Computed values

With mBEEF, we obtain for the (110) surface of MgPtIn in F-43m (8.9 Å film) (remark: doubtful: it includes the strain energy of another functional's geometry) a surface energy of 0.94 J/m².

With MACE-MPA-0 (machine-learned potential), we obtain for a (100) slab of Rb2NiBr5 in I4mm (18.6 Å film) a surface energy of 0.08 J/m².

With MS1, we obtain for a (010) slab of SrHOBr in C2/m (8.5 Å film) (remark: doubtful: it includes the strain energy of another functional's geometry) a surface energy of 0.38 J/m².

Calculations on a (110) slab of RuRh4Al5 in P4/mmm (4.2 Å film) with GGA-PBEsol yield a surface energy of 2.40 J/m².

Calculations on a (010) slab of TiAg2Cu3Al4 in Cm (4.1 Å film) with PET-OMat-S (machine-learned potential) yield a surface energy of 1.06 J/m².

Calculations on a (0001) slab of Sc3Zr in P6_3/mmc (7.6 Å film) with SevenNet-0 (machine-learned potential) yield a surface energy of 1.04 J/m².

With r²SCAN, we obtain for the (100) surface of InGaAs2 in P-4m2 (14.5 Å film) a surface energy of 0.61 J/m².

With mBEEF, we obtain for a (110) slab of Mg2PdAu8 in C2/m (11.6 Å film) (remark: doubtful: it includes the strain energy of another functional's geometry) a surface energy of 1.12 J/m².

Calculations on a (010) slab of TiIr5 in Cmmm (11.6 Å film) with HISS (remark: doubtful: it includes the strain energy of another functional's geometry) yield a surface energy of 3.20 J/m².

Calculations on a (11-20) slab of Pt2PdGe4 in R-3m (9.9 Å film) with r²SCAN yield a surface energy of 0.99 J/m².

Calculations on the (001) surface of orthorhombic TlO4Cl in Pnma (3.7 Å film) with HSE yield a surface energy of 0.09 J/m².

Calculations on a (100) slab of Li5CuO4 in P-1 (13.2 Å film) with GGA-PBEsol yield a surface energy of 0.60 J/m².

Calculations on a (101) slab of Y3Pd2Al in P4/mmm (9.9 Å film) with r²SCAN yield a surface energy of 1.43 J/m².

With HSE, we obtain for a (11-20) slab of MgCd3S3Se in P3m1 (6.2 Å film) a surface energy of 0.41 J/m².

Calculations on the (010) surface of Si2GeN4 in P21/m (4.4 Å film) with rSCAN (remark: doubtful: it includes the strain energy of another functional's geometry) yield a surface energy of 2.89 J/m².

With r²SCAN-L, we obtain for a (110) slab of Li4IrO5 in I4/m (9.4 Å film) (remark: doubtful: it includes the strain energy of another functional's geometry) a surface energy of 0.60 J/m².